{"compound": "Hf4NiRu3", "space_group": "Pmmm, No. 47", "method": "r²SCAN", "density of electronic states at εF [per eV per atom]": 0.29}
{"compound": "CuBSe2", "space_group": "Pna21, No. 33", "method": "r²SCAN", "a-axis hole effective mass [m_0]": 0.25, "hole effective mass along b [m_0]": 1.2, "mh* (∥ c) [m_0]": 1.3}